First-principles data

[DFT (r2SCAN)] amorphous-phase InGaZnO4, Zn atom (bonded to 5 O; 3.48 Å from the defect) at an O vacancy (charge 0; the missing O was bonded to 2 Ga and 1 Zn; nearest metals Ga at 2.3 Å, Zn at 2.7 Å, Ga at 3.1 Å, Ga at 3.2 Å and Zn at 3.5 Å) (remark: not checked against measurements; a learned potential made the glass; includes a lasting rearrangement of the glass; with the core hole its sign may differ): initial-state Zn 1s core-level shift (CLS) from the mean Zn binding energy in the defect-free film = -0.11 eV, initial-state Zn 1s core-level binding energy shift relative to the same atom in the defect-free structure = -0.12 eV